Calculated properties

cubic InS (Pm-3m) | HSE06 (remark: doubtful: it includes the strain energy of another functional's geometry) | formation energy -0.1 eV per atom [lab value: InS (Pnnm): formation enthalpy -0.694 eV/atom (298 K)]
Co2Cu3 (R-3m) | r²SCAN | formation energy 0.0 eV per atom
monoclinic HfTi2PdNi3As4 (Pm) | MACE-MPA-0 (machine-learned potential) | formation energy -0.7 eV per atom
cubic RhIn2 (Fm-3m) | PBEsol | formation energy -0.3 eV per atom